{"formula": "substitutional nitrogen impurity (N_O) in low-density (5.53 g cm⁻³) amorphous InGaZnO₄", "case": "O site with Ga–O = 1.83 Å, Zn–O = 1.98, 2.49 Å and In–O = 2.16 Å before defect formation", "xc": "HISS", "remark": "a learned potential made the glass; not checked against measurements, and a related check on crystals missed; one site in one model", "(+/-) thermodynamic transition level below the conduction band edge [eV]": 1.44, "(+/-) thermodynamic transition level above the valence band edge [eV]": 2.00}
{"formula": "self-trapped holes (a peroxide at charge +2) in amorphous In-Zn oxide (In:Zn = 1:1)", "case": "on atoms within a few Å of an O site at the top of the valence band, originally bonded to Zn at 1.95 Å, Zn at 1.97 Å, Zn at 2.00 Å, In at 2.23 Å", "xc": "DD-PBE0", "remark": "a learned potential made the glass; not checked against measurements, and a related check on crystals missed; one site in one model", "(2+/0) thermodynamic transition level below the conduction band edge [eV]": 1.72, "(2+/0) thermodynamic transition level above the valence band edge [eV]": 0.87}
{"formula": "N-for-O substitution in amorphous Ga-Zn oxide with 5 Ga to every 1 Zn", "case": "O site, first coordination shell in the undefected structure: 2 Ga (1.80, 1.83 Å) + 1 Zn (2.03 Å)", "xc": "DD-PBE0", "remark": "a learned potential made the glass; not checked against measurements, and a related check on crystals missed; one site in one model", "(+/-) thermodynamic transition level below the conduction band edge [eV]": 2.01, "(+/-) thermodynamic transition level above the valence band edge [eV]": 2.80}
{"formula": "N on O's site in amorphous In-Zn oxide (In:Zn = 2:1)", "case": "at an O site originally bonded to Zn at 2.09 Å, In at 2.15 Å, In at 2.17 Å, In at 2.21 Å", "xc": "HSE06 (relaxed in HSE06)", "remark": "a learned potential made the glass; not checked against measurements, and a related check on crystals missed; the RPA puts such levels lower in energy; one site in one model; the glass itself moved as HSE06 relaxed it", "(+/-) thermodynamic transition level below the conduction band edge [eV]": 0.23}
{"formula": "a-InGaZnO (In:Ga:Zn = 2:1:1) with one O atom replaced by F", "case": "O site, first coordination shell in the undefected structure: 2 Ga (1.86, 1.90 Å) + 1 In (2.05 Å)", "xc": "HISS", "remark": "a learned potential made the glass; not checked against measurements; one site in one model; includes a lasting rearrangement of the glass", "(+/-) thermodynamic transition level below the conduction band edge [eV]": 0.14}
{"formula": "interstitial O in a non-crystalline In-Ga-Zn mixed oxide (In:Ga:Zn = 5:1:3 by moles of metal)", "case": "at a site where it rests at charge 0 as a peroxide ion, with O bonded to In at 2.17 Å, In at 2.21 Å, and O bonded to Zn at 2.00 Å, Zn at 2.07 Å, Zn at 2.19 Å", "xc": "DD-PBE0", "remark": "a learned potential made the glass; not checked against measurements, and a related check on crystals missed; a single hole may be bound too weakly; one site in one model", "(0/-) thermodynamic transition level below the conduction band edge [eV]": 1.14, "(-/2-) thermodynamic transition level below the conduction band edge [eV]": 1.34, "acceptor ionization energy (0/-) [eV]": 1.70, "(-/2-) thermodynamic transition level above the valence band edge [eV]": 1.50}
{"formula": "an interstitial O2 molecule in amorphous In-Ga-Zn oxide (In:Ga:Zn = 2:3:1)", "case": "at a site beside a void where it rests at charge 0 as a triplet O2 molecule, with O bonded to no metal, and O bonded to no metal", "xc": "HSE06 (relaxed in HSE06)", "remark": "a learned potential made the glass; not checked against measurements, and a related check on crystals missed; one site in one model; includes a lasting rearrangement of the glass", "(0/2-) thermodynamic transition level below the conduction band edge [eV]": 0.90, "(-/2-) thermodynamic transition level below the conduction band edge [eV]": 0.94}
{"formula": "missing oxygen atom in amorphous In-Ga-Zn oxide with In, Ga and Zn in the atomic ratio 1:1:2", "case": "averaged over 3 sites with 1 In and 2 Zn around the O site", "xc": "HSE06", "remark": "a learned potential made the glass; not checked against measurements; the RPA puts such levels lower in energy; some of its traps are shallow in r2SCAN, and may ionise in a larger cell", "(2+/0) thermodynamic transition level below the conduction band edge [eV]": -0.07, "(+2/0) charge transition level below the conduction band minimum, after any downhill hop in each charge state [eV]": -0.04, "ε(+2/0) below the CBM, with both charge states at the same site [eV]": 0.04}
{"formula": "self-trapped holes (a peroxide at charge +2) in amorphous In-Ga oxide (In:Ga = 1:5)", "case": "on atoms within a few Å of an O site at the top of the valence band, originally bonded to Ga at 1.82 Å, Ga at 2.07 Å, In at 2.08 Å", "xc": "r2SCAN", "remark": "a learned potential made the glass; not checked against measurements, and a related check on crystals missed; a single hole may be bound too weakly; one site in one model; a lower form of another sort isn't counted; the holes would rather be in the valence band", "(2+/+) thermodynamic transition level below the conduction band edge [eV]": 2.24, "(2+/+) thermodynamic transition level above the valence band edge [eV]": -0.15}
{"formula": "F-for-O substitution in amorphous In-Ga oxide with 2 In to every 1 Ga", "case": "oxygen position formerly bound to one gallium (1.90 Å) and three indium atoms (2.14, 2.20, 2.43 Å)", "xc": "HSE06", "remark": "a learned potential made the glass; not checked against measurements; one site in one model; includes a lasting rearrangement of the glass", "(+/-) thermodynamic transition level below the conduction band edge [eV]": -1.77}
{"formula": "Cl on O's site in amorphous In-Zn oxide (In:Zn = 5:1)", "case": "at an O site originally bonded to Zn at 1.93 Å, In at 2.10 Å, In at 2.14 Å", "xc": "HSE06 (relaxed in HSE06)", "remark": "a learned potential made the glass; not checked against measurements; one site in one model; includes a lasting rearrangement of the glass", "(+/-) thermodynamic transition level below the conduction band edge [eV]": -1.38}
{"formula": "N-for-O substitution in amorphous In-Zn oxide with 1 In to every 3 Zn", "case": "site-averaged value", "xc": "DD-PBE0", "remark": "a learned potential made the glass; not checked against measurements, and a related check on crystals missed; a single hole may be bound too weakly", "donor ionization energy (+/0) [eV]": 0.85, "(0/-) thermodynamic transition level below the conduction band edge [eV]": 1.03, "(+/0) thermodynamic transition level above the valence band edge [eV]": 1.91, "acceptor ionization energy (0/-) [eV]": 1.74}
{"formula": "a-InGaZnO (In:Ga:Zn = 1:4:1) with one O atom replaced by F", "case": "O site, first coordination shell in the undefected structure: 2 Ga (1.87, 2.10 Å) + 1 In (2.18 Å)", "xc": "HSE06 (relaxed in HSE06)", "remark": "a learned potential made the glass; not checked against measurements; one site in one model", "(+/-) thermodynamic transition level below the conduction band edge [eV]": -0.89}
{"formula": "V_O containing one H in a-In₂O₃", "case": "averaged over 3 sites, each with 4 In neighbours", "xc": "HSE06", "remark": "a learned potential made the glass; not checked against measurements; the RPA puts such levels lower in energy; leaves out sites that trap nothing; some of its traps are shallow in r2SCAN, and may ionise in a larger cell", "(+/-) thermodynamic transition level below the conduction band edge [eV]": -1.21, "(+1/-1) charge transition level below the conduction band minimum, after any downhill hop in each charge state [eV]": -1.50}
{"formula": "interstitial O in amorphous In-Ga-Zn oxide (In:Ga:Zn = 1:1:4)", "case": "at a site where it rests at charge 0 as a peroxide ion, with O bonded to Zn at 2.02 Å, Zn at 2.06 Å, In at 2.62 Å, and O bonded to Zn at 2.03 Å, Zn at 2.05 Å, Zn at 2.10 Å", "xc": "DD-PBE0", "remark": "a learned potential made the glass; not checked against measurements, and a related check on crystals missed; a single hole may be bound too weakly; one site in one model", "(0/-) thermodynamic transition level below the conduction band edge [eV]": 0.85, "(-/2-) thermodynamic transition level below the conduction band edge [eV]": 1.32, "acceptor ionization energy (0/-) [eV]": 2.45, "(-/2-) thermodynamic transition level above the valence band edge [eV]": 1.98}
{"formula": "F on O's site in amorphous In-Ga-Zn oxide (In:Ga:Zn = 4:2:3)", "case": "at an O site originally bonded to Ga at 1.85 Å, In at 2.09 Å, In at 2.14 Å", "xc": "DD-PBE0", "remark": "a learned potential made the glass; not checked against measurements; one site in one model", "(+/-) thermodynamic transition level below the conduction band edge [eV]": -0.31}